DFT results

Task: estimate the PET-MAD-S 1.6 (machine-learned potential) result for rock salt lead polonide.
Answer: E_form -0.3 eV per atom

Task: estimate the MACE-MPA-0 (machine-learned potential) result for HfTiAu10Zn8 [I4/mmm].
Answer: E_form -0.3 eV per atom

Task: estimate the DFT-PBEsol result for vacancy-ordered double perovskite Cs2TeCl6 [Fm-3m].
Answer: E_form -1.4 eV per atom

Task: estimate the DFT-HSE06 result for ZnSnBiSb [Cc] (remark: doubtful: it includes the strain energy of another functional's geometry).
Answer: E_form 0.0 eV per atom

Task: estimate the PET-OMAD-S (machine-learned potential) result for Ta₂S₅ [C2/c].
Answer: E_form -0.8 eV per atom

Q: What does r2SCAN+D3(BJ)-ATM give for Y₄AgZn [P4/mmm]?
A: The E_form is -0.2 eV per atom.

Task: estimate the DFT (LDA) result for Cu₄InSb [F4̄3m] (remark: doubtful: it includes the strain energy of another functional's geometry).
Answer: E_form 0.1 eV per atom

Q: What does DFT-PBEsol give for LaCrCl₂F₄ [I4/mmm]?
A: The E_form is -2.8 eV per atom.

Q: What does DFT-HSE06 give for CsRhSe₂ [R3m] (remark: doubtful: it includes the strain energy of another functional's geometry)?
A: The E_form is -0.9 eV per atom.

Task: estimate the DFT-r2SCAN result for Zn₄SnSi₃P₈ [C2].
Answer: E_form -0.4 eV per atom

Task: estimate the r2SCAN+rVV10 result for CsRbNbI₆ [F4̄3m] (remark: doubtful: it includes the strain energy of another functional's geometry).
Answer: E_form -1.4 eV per atom

Q: What does MACE-MPA-0 (machine-learned potential) give for Sn3SiO8 [P-4m2]?
A: The E_form is -1.7 eV per atom.

Task: estimate the r2SCAN+D3(BJ)-ATM+SOC result for potassium dichloroiodate(I) [C2/c].
Answer: E_form -1.4 eV per atom

Q: What does N12 give for Sr3In4O9 [R32]?
A: The E_form is -1.9 eV per atom.

Task: estimate the AM05 result for Y₂Pd₃Pt₃Si [P1] (remark: doubtful: it includes the strain energy of another functional's geometry).
Answer: E_form -1.0 eV per atom

Q: What does DFT-r2SCAN give for Sc₃InGaN₅ [Imm2]?
A: The E_form is -1.3 eV per atom.